| crystal | symmetry | system | theory | strain energy Es [meV/atom] | avg. in-plane stress (+ = tension) [GPa] |
|---|---|---|---|---|---|
| WSnO5 | Pmc21 | biaxially strained by -0.8% in the (100) plane | PBE | 0.483 | -0.163 |
| Sn8AuSb | C222 | biaxially strained by -1.6% in the (001) plane | r2SCAN | 2.052 | -0.763 |